First-principles data

1. Te on S's site beside a vacancy of S in the same plane in free-standing monolayer 2H-WS2: r²SCAN+rVV10 (remark: a lower bound, as the guest's own compounds aren't counted; not checked against measurements) formation energy when neutral (W-rich, with Te from solid Te) 1.86 eV, formation energy when neutral (S-rich, with Te from solid Te) 4.41 eV